{"formula": "tetragonal Rb2VF2Br4(100) slab", "sg": "I4/mmm", "case": "thickness t = 11.2 Å", "xc": "PBEsol", "ionization energy [eV]": 5.64}
{"formula": "monoclinic BaTa2O6(110) slab", "sg": "C2/m", "case": "thickness t = 14.3 Å", "xc": "SG4", "calculated smallest direct gap [eV]": 4.214, "experiment": "bulk BaTa2O6 (tetragonal, P4/mbm): band gap = 3.8 eV"}
{"formula": "TlCrC2O6", "sg": "R-3", "case": "neutral Cr interstitial, 30-atom cell", "xc": "vdW-DF-C09", "net spin moment of the cell [μB]": 15, "largest spin moment on one atom [μB]": 4.176}
{"formula": "ZnCuMo2O8", "sg": "P-1", "xc": "MS0", "magnetic moment [μB per atom]": 0.08}
{"formula": "Mo4As3P", "sg": "Pm", "case": "neutral P vacancy, 32-atom cell", "xc": "r2SCAN", "mean outward shift of the defect site's first shell of neighbours [Å]": -0.036, "largest shift of a host atom [Å]": 0.191}
{"formula": "monoclinic ZrSi2O6", "sg": "C2/c", "xc": "HISS", "calculated widest gap near the Fermi level [eV]": 7.841, "calculated gap between filled and empty levels [eV]": 7.841}
{"formula": "orthorhombic Ir3PtB8", "sg": "Fmm2", "xc": "PET-OMAD-S (machine-learned potential)", "formation energy [eV per atom]": -0.07}
{"formula": "CoVS3", "sg": "P21/m", "xc": "PBEsol", "elastic Debye temperature [K]": 490.5}
{"formula": "monoclinic In4GaAs3Sb2", "sg": "Cm", "xc": "HSE06", "calculated gap between filled and empty levels [eV]": 0.039}
{"formula": "cubic UNiPt4", "sg": "F-43m", "xc": "r2SCAN-L", "remark": "doubtful: it includes the strain energy of another functional's geometry", "energy of mixing from UPt5 and UNi5 in the F-43m structure [meV/atom]": 97.87}
{"formula": "trigonal In2PAs", "sg": "P3m1", "case": "Si_P center (site 3 of 4), on 1 of 12 sublattice sites", "xc": "r2SCAN+D4", "substitution energy [eV]": 1.87}
{"formula": "hexagonal Ti5Si3", "sg": "P6_3/mcm", "case": "Nb_Ti center (8-fold site), on 1 of 30 sublattice sites", "xc": "r2SCAN", "density of states within about 0.4 eV of the Fermi level [states/eV per atom]": 0.629}